Calculated properties

## YLuMg2P2O2 (P2/m)
r2SCAN meta-GGA results
mean distance from the Mg site to its 7 nearest neighbours: 2.705 Å